interstitial O in amorphous In-Zn oxide (In:Zn = 1:2), mean over sites
functional: DD-PBE0
remark: a learned potential made the glass; not checked against measurements; it may sooner change its charge at some sites; a lower hop is often missed
lowest single-hop barrier (charge -2, the spare oxide ion moves on): 0.81 eV

an O vacancy in amorphous In-Sn oxide (In:Sn = 5:1), mean over sites
functional: DD-PBE0
remark: a learned potential made the glass; not checked against measurements; only 5 of 24 sites gave a value; in r2SCAN it would probably ionise first at most sites; a larger cell would probably lower r2SCAN's barrier at most sites
lowest single-hop barrier, charge 0, vacancy moving: 2.33 eV

O interstitial defect in amorphous In2O3, averaged across sites
functional: DD-PBE0
remark: a learned potential made the glass; not checked against measurements; it may sooner change its charge at most sites; a lower hop is often missed
lowest single-hop barrier (charge -2, the spare oxide ion moves on): 0.86 eV
lowest single-hop barrier (charge 0, the O-O bond passes to another pair of O): 1.36 eV

F on O's site in amorphous In-Ga-Zn oxide (In:Ga:Zn = 4:2:3), mean over sites
functional: HISS
remark: a learned potential made the glass; not checked against measurements; a lower hop is often missed; one hop doesn't show how mobile it is
lowest single-hop migration barrier of F, charge +1: 1.81 eV

amorphous indium silicon oxide (In:Si = 14:1 in atomic ratio) with interstitial hydrogen, averaged across sites
functional: DD-PBE0
remark: a learned potential made the glass; not checked against measurements; in r2SCAN it would probably ionise first at some sites
minimum single-hop migration barrier of H among metal sites, q = -1: 0.83 eV